DFT results

1. Nb1 O4 Ti1 in I-4m2: r²SCAN+U formation energy -3.1 eV per atom
2. LaO in I-43m: r²SCAN+rVV10 calculated bandgap energy 0.0 eV; vs experimental value: LaO (NaCl type, Fm-3m): band gap 0 eV (metallic, no gap)
3. Cu3 S2 Se2 Ta1 in Cmm2: DFT-r2SCAN polaronic hole mass 0.88 m₀
4. cesium trichlorochromate(II) in C2/c: r²SCAN+SOC m_L(Cr) with the spin axis along [1 0 −0.79] -0.022 μ_B, orbital moment μ_L of Cr for b-axis magnetisation -0.013 μ_B
5. Fe8 Nb3 Zr1 in R3m: r²SCAN+SOC magnetocrystalline anisotropy energy per unit volume 0.17 MJ/m³, magnetocrystalline anisotropy energy 0.022 meV per magnetic atom, anisotropy field 0.36 T, magnetic hardness parameter κ 0.39, upper limit of the energy product 229 kJ/m³
6. Ga4 Pt1 Sc1 in Cmcm: DFT-r2SCAN principal component of the electric field gradient at the platinum site 10.3 ×10²¹ V/m², quadrupole asymmetry parameter for platinum 0.18
7. Au1 Ba4 O1 in I41/a: DFT-r2SCAN density of states at the Fermi energy including spin-orbit interaction 0.45 per eV per atom
8. scheelite-type yttrium vanadate in I41/a, vanadium-on-Y antisite defect, in the growth that favours it most: r²SCAN with HSE06 band edges defect formation energy with E_F halfway between the VBM and CBM 1.62 eV
9. Au1 Br2 I3 Rb6 in C2/m, 197Au Mössbauer spectrum: r²SCAN+rVV10 quadrupole splitting (QS) at the Au site -0.19 mm/s, principal component of the electric field gradient at the gold site -1.77 ×10²¹ V/m², quadrupole asymmetry parameter for gold 0.25
10. Ag1 In5 S4 Se4 in P-42m: HSE06+SOC intrinsic σ/τ along the a axis at 600 K 7.9e-05 ×10¹⁸ per Ω m s, intrinsic σ/τ along c at 600 K 6.2e-05 ×10¹⁸ per Ω m s
11. MnNpO4(OH)2 in P-1: r²SCAN shifted to the HSE06 gap direct absorption edge (α = 10 μm⁻¹) 2.98 eV
12. Au1 Ba1 Ga3 in I4mm: DFT-r2SCAN modulus of the gold nuclear quadrupole coupling e²Qq/h 68.6 MHz, maximum gold nuclear quadrupole resonance (NQR) frequency 34.3 MHz
13. Na3Sn2TaSe6 in C2/m: r²SCAN+rVV10 shifted to the HSE06 gap α at 589 nm (direct transitions only) 18 per μm
14. Ruddlesden-Popper Ba2ZrO4, Zr interstitial, in the growth that favours it most: r²SCAN with HSE06 band edges (remark: further charges may be stable) defect formation energy with E_F halfway between the VBM and CBM -0.48 eV
15. Au2 Mg8 Ni1 in C2/m, 197Au Mössbauer spectrum: DFT-r2SCAN quadrupole splitting (QS) at the Au site 1.03 mm/s, principal component of the electric field gradient at the gold site 8.42 ×10²¹ V/m², quadrupole asymmetry parameter for gold 0.99
16. O2 Sb2 Se3 Sr2 in C2/m, F at the O position: r²SCAN with HSE06 band edges (remark: By its imaginary polar vibration the perfect crystal would distort at 0 K, and these numbers are for the undistorted form) zero-phonon line for hole capture in charge state 0 0.78 eV
17. Co2 Mg1 Zr2 in Immm: r²SCAN+SOC magnetocrystalline anisotropy energy per unit volume 0.11 MJ/m³, magnetocrystalline anisotropy energy 0.029 meV per magnetic atom
18. Y4N2S3 in Pnnm, F on S's site, site 4g at 0.3 0.8 0: r²SCAN with HSE06 band edges (remark: further charges may be stable) (1+/0) charge transition level above the VBM 2.08 eV
19. Ga1 Sr2 in C2/m: DFT-r2SCAN density of states at the Fermi level 0.53 per eV per atom
20. Ba3 Lu2 O6 in I4/mmm, p-type transport: HSE06+SOC thermoelectric power (TEP) at 300 K with doping of 1e+18 per cubic centimetre 639 uV/K, thermoelectric power (TEP) at 300 K with doping of 1e+19 per cubic centimetre 442 uV/K, thermoelectric power (TEP) at 300 K with doping of 1e+20 per cubic centimetre 255 uV/K, thermoelectric power (TEP) at 300 K with doping of 1e+21 per cubic centimetre 144 uV/K
21. antimony arsenide in R3m: MS2 formation energy 0.0 eV per atom
22. Au2 Ge2 Sr1 Y1 in P-3m1: DFT-r2SCAN principal component of the electric field gradient at the gold site 31.5 ×10²¹ V/m², quadrupole asymmetry parameter for gold 0.00, modulus of the gold nuclear quadrupole coupling e²Qq/h 416 MHz, maximum gold nuclear quadrupole resonance (NQR) frequency 208 MHz
23. Lu2WO6(001)/PbSe(110): r²SCAN+rVV10 with HSE06 band edges (remark: this method missed its lab check) conduction-band edge of Lu2WO6 above that of PbSe 1.25 eV
24. Al1 Ba1 Pd1 in P213: DFT-r2SCAN lowest plasmon energy 8.61 eV
25. P2 Pt1 Si3 in P1: DFT-r2SCAN single-axis rms displacement u_rms (Pt, 298 K) 0.056 Å, single-axis rms displacement u_rms (Si, 298 K) 0.066 Å, single-axis rms displacement u_rms (P, 298 K) 0.065 Å
26. YMgSb2 in P4/nmm: r²SCAN+rVV10 product of resistivity and electron mean free path along the least favourable axis 144 ×10⁻¹⁶ Ω m²
27. Ge2 Mn1 Ti2 in P4/mbm: r²SCAN+SOC magnetocrystalline anisotropy energy per unit volume 0.30 MJ/m³, magnetocrystalline anisotropy energy 0.15 meV per magnetic atom, anisotropy field 2.3 T, magnetic hardness parameter κ 1.90, upper limit of the energy product 21 kJ/m³
28. AuS2O6F2 in P-1: r²SCAN+rVV10 principal component of the electric field gradient at the gold site -6.89 ×10²¹ V/m², quadrupole asymmetry parameter for gold 0.31, modulus of the gold nuclear quadrupole coupling e²Qq/h 91.1 MHz, maximum gold nuclear quadrupole resonance (NQR) frequency 46.3 MHz
29. lanthanum monosilicate in C2/c, p-type transport: r²SCAN+SOC (remark: The holes are so heavy that they may hop rather than move in bands, which the calculation assumes) peak τ-scaled power factor σS²/τ at 300 K 6.5 ×10¹⁰ W/(m K² s), peak τ-scaled power factor σS²/τ at 600 K 8.0 ×10¹⁰ W/(m K² s), peak τ-scaled power factor σS²/τ at 900 K 8.5 ×10¹⁰ W/(m K² s)
30. Lu on InGaP2(001): DFT-r2SCAN interfacial energy γ -3.40 J/m^2
31. Ag1 Cu1 Ga1 In1 Te4 in I-4: r²SCAN+rVV10 and r²SCAN polaronic hole mass 0.32 m₀
32. Ti2IrAu in P4/mmm, 197Au Mössbauer spectrum: DFT-r2SCAN quadrupole splitting (QS) at the Au site -0.27 mm/s, principal component of the electric field gradient at the gold site -2.55 ×10²¹ V/m², quadrupole asymmetry parameter for gold 0.00